According to r2SCAN+rVV10, LaYO₃(100) [Pnma] on a VN(100) [Fm3̄m] substrate (remark: this method missed its lab check) has an out-of-plane high-frequency dielectric constant of the film of 4.32.